Computed values

[r²SCAN+rVV10] bare α-Al2O3(0001), C atom (bonded to 3 H and C) of intact adsorbed HNEtMe, coverage 0.73 per nm²: bond length d(C-H) = 1.09 Å, bond distance R(C–C) = 1.51 Å, height along the surface normal, measured from the adsorbate-free slab's topmost heavy atom = 2.9 Å
[r²SCAN+rVV10] silanol-terminated SiO₂ (α-cristobalite, (101) face) with 4.9 single ≡Si–OH sites per nm², C atom (in C2H6GaO3; bonded to 3 H and Ga) of the adsorbed product of the step O-GaMe2* + O3 → O-GaMe(OOOMe)* (earlier: GaMe3 binds at O-H and loses Me as CH4), surface concentration Γ = 0.61 nm⁻² (remark: the product may have lower forms): bond length d(C-H) = 1.09 Å, bond length d(C-Ga) = 1.92 Å, height along the surface normal, measured from the adsorbate-free slab's topmost heavy atom = 2.3 Å
[r²SCAN+rVV10] pristine TiN (100) facet, C atom (in C9H24N3Zr; bonded to 2 H, N and C; C-N 1.45 Å, C-C 1.53 Å; one of 2 alike) of the adsorbed product of the step Zr(NEtMe)4 → Zr(NEtMe)3* + NEtMe*, surface concentration Γ = 0.86 nm⁻² (remark: the product may have lower forms): bond length d(C-H) = 1.10 Å, height along the surface normal, measured from the adsorbate-free slab's topmost heavy atom = 3.4 Å
[r²SCAN+rVV10] surface-hydroxylated m-HfO₂(1̄11) (2.3 OH_t and 2.3 OH_br per nm²), C atom (in C3H7AlO; bonded to H, O and 2 C) of the adsorbed product of the step O-H* + O-AlMe(OiPr)* → (O)2Al(OiPr)* + CH4 (earlier: AlMe2(OiPr) monomer binds at O-H and loses Me as CH4), surface concentration Γ = 0.76 nm⁻² (remark: the product may have lower forms): bond length d(C-H) = 1.10 Å, bond length d(C-O) = 1.43 Å, shortest C–C bond length = 1.51 Å, upper end of the C–C bond-length range = 1.52 Å, height along the surface normal, measured from the adsorbate-free slab's topmost heavy atom = 1.5 Å
[r²SCAN+rVV10] Ru(0001) surface with a 1/4 ML p(2×2) oxygen adlayer in hcp hollow sites, C atom (in C2H5Zn; bonded to 2 H, C and Zn) of reacted ZnEt2 (split into C2H5Zn (on Ru) and C2H5 (on Ru)), surface concentration Γ = 0.57 nm⁻² (remark: other products may be lower): bond length d(C-H) = 1.09 Å, bond distance R(C–C) = 1.53 Å, bond length d(C-Zn) = 1.95 Å, height along the surface normal, measured from the adsorbate-free slab's topmost heavy atom = 2.8 Å
[r²SCAN+rVV10] bare (111)-oriented palladium surface, C atom (in CH3Ga; bonded to 3 H and Ga) of reacted GaMe3 (split into CH3Ga (on Pd) and 2 × CH3 (on Pd)), surface concentration Γ = 0.95 nm⁻² (remark: other products may be lower): bond length d(C-H) = 1.09 Å, bond length d(C-Ga) = 1.95 Å, height along the surface normal, measured from the adsorbate-free slab's topmost heavy atom = 3.8 Å
[r²SCAN+rVV10] bare Ge(100) p(2×2) surface with tilted dimers, C atom (bonded to 3 H and C; one of 4 alike) of intact adsorbed Si(OEt)4, surface concentration Γ = 0.78 nm⁻²: bond length d(C-H) = 1.09 Å, bond distance R(C–C) = 1.51 Å, height along the surface normal, measured from the adsorbate-free slab's topmost heavy atom = 2.3 Å
[r²SCAN+rVV10] non-crystalline Ta₂O₅ carrying 4.7 OH per nm² of surface, C atom (in C8H20N2OTa; bonded to 3 H and C; C-C 1.52 Å) of the adsorbed product of the step O-Ta(NtBu)(NEt2)2* + H2O → O-Ta(NtBu)(NEt2)(OH)* + HNEt2 (earlier: Ta(NtBu)(NEt2)3 binds at O-H and loses NEt2 as HNEt2), surface concentration Γ = 0.79 nm⁻² (remark: one small patch, and a learned potential made the glass; the surface is metastable, as it has a lower form; the product may have lower forms): bond length d(C-H) = 1.09 Å, height along the surface normal, measured from the adsorbate-free slab's topmost heavy atom = 0.2 Å
[r²SCAN+rVV10] Cl/Si₀.₅Ge₀.₅(100)-(2×1) with two Cl per dimer, one on each atom, C atom (in C2H5; bonded to 2 H and C, and to Ge of the surface) of reacted ZnEt2 (split into C2H5ClZn (with Cl from the slab, on Cl) and C2H5 (on Ge)), surface concentration Γ = 0.82 nm⁻² (remark: one random arrangement of the alloy; other products may be lower): bond length d(C-H) = 1.09 Å, bond distance R(C–C) = 1.52 Å, r(C_ads–Ge_surf) = 1.98 Å, height along the surface normal, measured from the adsorbate-free slab's topmost heavy atom = 0.0 Å
[r²SCAN+rVV10] clean m-ZrO₂(1̄11), C atom (in C9H21O3Ti; bonded to 3 H and C; one of 6 alike) of reacted Ti(OiPr)4 (split into C9H21O3Ti (on O and Zr) and C3H7O (on Zr)), surface concentration Γ = 0.56 nm⁻² (remark: other products may be lower): bond length d(C-H) = 1.09 Å, bond distance R(C–C) = 1.52 Å, height along the surface normal, measured from the adsorbate-free slab's topmost heavy atom = 2.8 Å
[r²SCAN+rVV10] bare (110)-oriented tungsten surface, C atom (bonded to 3 H and S) of intact adsorbed MeSO3H, surface concentration Γ = 0.88 nm⁻² (remark: at best metastable, as a reacted form is lower): bond length d(C-H) = 1.09 Å, bond length d(C-S) = 1.76 Å, height along the surface normal, measured from the adsorbate-free slab's topmost heavy atom = 3.8 Å
[r²SCAN+rVV10] pristine GaAs (110) facet, C atom (bonded to 3 H and Al; one of 2 alike) of intact adsorbed AlMe3, surface concentration Γ = 0.74 nm⁻²: bond length d(C-H) = 1.09 Å, bond length d(C-Al) = 1.95 Å, height along the surface normal, measured from the adsorbate-free slab's topmost heavy atom = 3.3 Å